Computed values

BaCuGe3 (I4mm), (100)-oriented surface, 9.0 Å thick film; r²SCAN; specific surface energy: 0.6 J m-2